Simulation summary

Q: What does WC give for SnGe8Si3 (#1)?
A: The computed E_gap (HOMO-LUMO) is 0.000 eV.

Q: What does DFT-PBEsol give for the (100) surface of Cd5S3SeTe (Imm2) (6.4 Å film)?
A: The ionization potential (IP) is 5.3 eV.

Q: What does N12 give for the neutral La vacancy (VLa) in La2NbIr4Ge3 (#115) (30-atom cell)?
A: The density of electronic states g(E) within roughly 0.4 eV on either side of the Fermi level is 0.653 states/eV per atom.

Q: What does DFT-PBEsol give for Sc2Ti2Ni8Al3Ga (#8)?
A: The density of electronic states g(E) within roughly 0.4 eV on either side of the Fermi level is 0.721 states/eV per atom and the energy of mixing ΔE_mix (reference states: ScTiNi4Al2 and ScTiNi4Ga2, both in space group P-6m2) is -0.351 meV atom⁻¹.

Task: estimate the OFR2 result for a (110)-oriented surface of zinc metavanadate (ZnV2O6) (#38) (3.7 Å film).
Answer: conduction band minimum below the vacuum level 4.8 eV

Task: estimate the r²SCAN+SOC result for SrCuAs (#187).
Answer: density of electronic states g(E) within roughly 0.2 eV on either side of the Fermi level 0.180 states/eV per atom and mean Fermi speed 3.324 10⁵ m/s

Q: What does DFT-PBEsol give for a (100)-oriented surface of BaIn3Bi (#107) (9.8 Å film) (remark: doubtful: the cells may differ in a second way, such as a distortion that only some of them made, so their differences needn't come from the stated change)?
A: The slab thickness d between the centres of the outermost atoms is 7.723 Å.

Q: What does vdW-DF2 give for a Sc dopant on a La site (ScLa) in SrLa2O4 (#227) (1 in 8)?
A: The computed width of the largest electronic gap close to E_F is 3.549 eV and the computed E_gap (HOMO-LUMO) is 3.549 eV.